First-principles data

| Crystal | Symmetry | Case | Method | Remark | Result |
|---|---|---|---|---|---|
| 4H-SiC | - | antisite silicon on the carbon sublattice adjacent to a scandium-on-silicon substitution, 4H polytype, charge 0, spin 1/2, on the quasi-cubic site of C and the quasi-cubic site of Si, about C3v symmetry, nucleus: Sc with 4 C at 2.07 to 2.28 Å and 4 Si at 2.53 to 2.63 Å, part of the defect, 2.53 Å from the atom with the most spin | PBEsol on HSE06 geometries | not checked against measurements | nuclear quadrupole coupling constant of ⁴⁵Sc -26.9 MHz |
| CaF2 | Fm-3m | O migration by the interstitial mechanism, path: the lowest for long-range travel, charge 0 | DFT-HSE06 | not checked against measurements | migration energy barrier 0.43 eV |
| amorphous oxide of In and Zn in the atomic ratio 1:5 | - | O atom (bonded to 4 Zn; 3.14 Å from the defect) at interstitial H (charge +1; as a hydroxyl; nearest metals Zn at 2.3 Å, Zn at 2.4 Å, Zn at 2.6 Å, Zn at 2.7 Å and Zn at 2.8 Å) | DFT-r2SCAN | not checked against measurements; a learned potential made the glass; includes a lasting rearrangement of the glass; without the cell's charged background, about 0.2 eV higher per unit of positive charge; with the core hole its sign may differ | O 1s XPS binding energy shift (initial-state approximation) referenced to the mean of all O sites in the defect-free film -0.19 eV; initial-state O 1s core-level shift (CLS) from the same atom's binding energy in the pristine structure -0.20 eV |
| amorphous Ni45Al30N25 (a-Ni45Al30N25) | - | melt-quenched, begun with parallel moments | DFT-PBEsol | its elements have begun to separate, so it may depend on the cell's size; a learned potential made the glass | mean local moment magnitude 0.00 μ_B; peak magnitude of the atomic magnetic moments 0.45 μ_B |
| borophosphosilicate glass with a 3:2:14 molar ratio of boron to phosphorus to silicon (model composition Si28B6P4O75) | - | reaction B-O + CH3OH → B-OCH3 + H-O of one molecule with one B-O bond, at one 1.36 Å bond picked as typical, with the attacked B bonded to 3 O, and the leaving O to 1 B and 1 Si at an angle of 124° to the bond | r2SCAN+rVV10 | not checked against measurements; the glass is a bond-switching model | initial-state energy (molecule next to the bond) referenced to the free gas and the bare glass -0.67 eV |
| MoSi2 | I4/mmm | Zr on Mo's site | RPBE on r2SCAN geometries | not checked against measurements; may not be converged with the cell's size | defect formation energy of dissolved Zr, chemical potentials fixed by bulk Zr and bulk Mo 1.06 eV |
| amorphous phase of InGaZnO4 (3 K/ps quench) | - | O atom (bonded to 3 Ga; 2.99 Å from the defect) at an O vacancy with one H 2.2 Å away (charge -1; as H on metal; the missing O was bonded to 1 In, 1 Ga and 2 Zn; the metals nearest to the vacant site are Ga at 1.7 Å, Zn at 1.8 Å, Zn at 2.3 Å, In at 2.4 Å and Zn at 2.9 Å) | LAK on r2SCAN geometries | such values missed their lab check; a learned potential made the glass; metals trap two of the electrons, and in HSE06 such forms are almost never as stable as charge +1 | ¹⁷O quadrupolar coupling constant C_Q 4.48 MHz |
| HF/anatase-TiO2(001) (coverage 0.8 nm⁻², clean starting surface) | - | 1.28 nm² cell | HSE06//r2SCAN+rVV10 | a rebuilt layer, which a real surface needn't reach; the starting surface has a lower form | highest occupied state of the slab's upper half relative to the vacuum level -8.17 eV; conduction band minimum of the slab's upper half relative to vacuum -4.50 eV |